First-principles data

According to DD-r²SCANH with spin-orbit coupling, Tl2CuTaTe4 [C2/c] has a difference between the lowest direct and fundamental band gaps (E_dir − Eg) in DD-r2SCANH of 0.36 eV. According to r2SCAN, Zr11C8 [P2/m] (remark: the magnetic order is undecided) has a maximum local magnetic moment of 0.08 Bohr magnetons, a saturation magnetic polarisation Js of 0.04 T and a modulus of the electron spin polarization P(EF) of 13 %. At the r²SCAN+rVV10 level, SrLaInS4 [Pmc2_1] shows a net magnetic moment μ of 0.00 Bohr magnetons per atom. According to PET-MAD, on structures that it relaxed and DFT didn't, the (0001) Zr2SnN surface [P6_3/mmc] (remark: on the Zr side of (0001), nearest to Zr) has a dissociation barrier of adsorbed H2O (MLIP, on MLIP-relaxed structures) of 0.29 eV and a transition-state energy ETS for dissociative adsorption of H2O (ML force field for both relaxation and energies) of -0.43 eV. According to r2SCAN, the (110) Pb4LaTe5 surface [I4/mmm] has a specific surface energy of 0.25 J m-2. According to r²SCAN+rVV10, the (10-14) VSb2I2 surface [R-3m] has a specific surface energy of 0.50 J m-2. At the r²SCAN+rVV10 level, Sr4Bi2O [I4mm] shows a bulk modulus of 39 GPa. According to r²SCAN+rVV10, HgZnGa3As3Se2 [Pca2_1] has a ΔEf of -0.47 eV atom⁻¹. According to r2SCAN, the (010) β-lithium orthotantalate surface [C2/c] has a r2SCAN E_ads(H2, molecular) of -0.07 eV. According to r²SCAN+rVV10, CuHg2GaTe4 [I-42m] has a net magnetic moment μ of 0.00 Bohr magnetons per atom. According to r2SCAN, the (102) surface of BaIrSi3 [I4mm] has a specific surface energy of 1.04 J m-2. According to r²SCAN+rVV10, Bi3ScS6 [P2_1/c] has a ΔEf of -0.85 eV atom⁻¹. According to HSE06+D3, chalcopyrite silver aluminum telluride has a ΔEf of -0.39 eV atom⁻¹. At the PBEsol level, Ru2PS3 [P2_1] shows a ΔEf of -0.59 eV atom⁻¹. At the r2SCAN level, LiIrGa2 [Fm-3m] shows a ΔEf of -0.53 eV atom⁻¹. At the r2SCAN level, L12 NiPt3 shows a volume per atom of 14.3 Å3/atom.